Calculated properties

| crystal | symmetry | case | theory | remark | result |
|---|---|---|---|---|---|
| ZrIr2Ni | No. 123 | - | PBEsol | - | density of states within about 0.4 eV of the Fermi energy 0.772 states/eV per atom |
| Mn2GeSe4 | No. 121 | - | PBEsol | not the ground state | E_form -0.23 eV per atom |
| Fe5Si (11-20) surface | No. 164 | t_film = 5.9 Å | HSE06 | doubtful: it includes the strain energy of another functional's geometry | surface energy γ 1.93 J/m² |
| InGaAl3Sb5 | No. 8 | - | PBEsol | - | theoretical band gap E_g 0.63 eV |